DFT results

Calculations on K4Ca(CN2)3 (Im-3m) with hybrid DFT (HSE06) yield a computed band gap of 4.89 eV.
With VASP (PBE, initial state), we obtain for the F-Si-CH2-Si(NH)-F dimer (ε = −1%) a N 1s chemical shift of 0.13 eV and a shift in 2p binding energy of the Si atom on the left of 0.71 eV.
Calculations on Cs3OCl (Pnma) with r2SCAN+rVV10 yield a formation energy from the elements of -1.67 eV per atom.
With DFT (r2SCAN), we obtain for Sc5Si6 (Cmmm) a magnetic moment of 0.00 μ_B/atom.
Calculations on RbPbBiF6 (Cmcm) with DFT (r2SCAN) yield a computed minimum direct band gap of 4.66 eV.
Calculations on Ca3PI3 (Pm-3m) with hybrid DFT (HSE06) yield a computed band gap of 2.10 eV.
Calculations on CaNiPtSi2 (I4mm) (non-spin-polarized) with DFT (r2SCAN) yield a theoretical density of 7.06 g cm⁻³, an E_coh of 5.07 eV per atom and a density of states at the Fermi level of 0.40 per eV per atom.
With DFT (r2SCAN), we obtain for MgAl2As2 (R-3m) a computed band gap of 0.06 eV.
With a learned potential (on structures that it relaxed and DFT didn't), we obtain for CaYPd6 (Pmma) (ion: H, by: interstitial, directions: 1) a hydrogen interstitial migration energy along the most favorable pathway (machine-learning potential) of 0.49 eV.
Calculations on the (101) surface of ScCoSn (Pnma) with RPBE yield a RPBE molecular adsorption energy of N2 of -0.85 eV.
Calculations on the (001) surface of Ba2ScAuSi2 (P-4m2) with r2SCAN+rVV10 yield a surface formation energy of 0.33 J/m².
Calculations on CsLiWO4 (P2_1/c) with DFT (r2SCAN) yield a formation energy from the elements of -2.41 eV per atom.
With DFT (PBE), we obtain for L10 TaIr a theoretical density of 19.24 g cm⁻³, an E_coh of 8.33 eV per atom and a density of states at the Fermi level of 0.73 per eV per atom.
Calculations on Ba4Ge4H (P2_1/m) with r2SCAN+rVV10 yield a magnetic moment of 0.00 μ_B/atom.
Calculations on ZnSnF6 (R-3) with PBE0 yield a formation energy from the elements of -2.58 eV per atom.
Calculations on MoC/HfO2 (1.8 nm)/SiO2 (0.4 nm) with 2 Al in the cap plane and 2 N in the oxygen plane with DFT (PBEsol) yield a separation work of 6.94 J/m².
With DFT (r2SCAN), we obtain for Ac3PtGe2 (Pnma) an average volume per atom of 30.2 Å³/atom.
Calculations on Hf3GeN (Cmcm) with DFT (r2SCAN) yield a computed band gap of 0.00 eV.
Calculations on LaRhGe2 (Cmcm) with DFT (r2SCAN) yield an average volume per atom of 20.7 Å³/atom.
Calculations on SnSe, doped with 10^17 cm⁻³ Na, grown at 490 °C with anion share 1 with HSE (33% exact exchange) yield an EA − EV of 0.00300 eV.
Calculations on BeSiN2 (Pna2_1) with DFT (r2SCAN) yield a static dielectric constant of 8.5.
With DFT (r2SCAN), we obtain for Mg3ZnO4 (Pm-3m) a B0 of 173 GPa.
Calculations on CaThGe3 (P-4m2) with DFT (r2SCAN) yield an average volume per atom of 23.7 Å³/atom.
With RPBE, we obtain for the (101) face of MnP-type FeP an adsorption energy of atomic hydrogen at the GGA-RPBE level of -0.13 eV.